## C10H10Cl2CdN6O2 (space group P-1), -1.2% biaxial strain in the (001) plane
HSE06+D3 results
longest distance from H to its first shell of neighbours: 1.083 Å

## C16H12N8Se2 (space group P-1, triclinic), at 1.5 GPa
HSE06+D3 results
longest distance from H to its first shell of neighbours: 1.083 Å
change in volume: -9.349 %